Computed values

Compound  Space group  Functional  Result
Mg3Cd5C4  P-43m  r2SCAN meta-GGA  maximum zone-centre phonon frequency ω_max of the modelled cell 472.4 cm^-1
ZrScPd4Zn6  I4mm, tetragonal  PET-MAD-S 1.6 (machine-learned potential)  maximum zone-centre phonon frequency ω_max of the modelled cell 240.7 cm^-1; mixing enthalpy with respect to P4mm ScPd2Zn3 and P4mm ZrPd2Zn3 8.701 meV atom⁻¹
Rb2CuAuC4  Pmmm, orthorhombic  r2SCAN meta-GGA  maximum zone-centre phonon frequency ω_max of the modelled cell 2037 cm^-1; mixing enthalpy with respect to P42/mmc RbCuC2 and P42/mmc RbAuC2 -0.225 meV atom⁻¹
TiAgIn  F-43m, cubic  WC  maximum zone-centre phonon frequency ω_max of the modelled cell 227.0 cm^-1
Ba3InN  Pm-3m  MACE-MPA-0 (machine-learned potential)  maximum zone-centre phonon frequency ω_max of the modelled cell 239.5 cm^-1
PbSn3Se4  Cmmm, orthorhombic  r2SCAN meta-GGA  maximum zone-centre phonon frequency ω_max of the modelled cell 147.8 cm^-1
Ba3GeS4O  R3m, rhombohedral  r2SCAN meta-GGA  maximum zone-centre phonon frequency ω_max of the modelled cell 679.4 cm^-1; mixing enthalpy with respect to P-43m Ba3GeO5 and P-43m Ba3GeS5 -11.72 meV atom⁻¹
Lu5ScBi3Te3  Cm, monoclinic  PET-OMAD-S (machine-learned potential)  maximum zone-centre phonon frequency ω_max of the modelled cell 181.2 cm^-1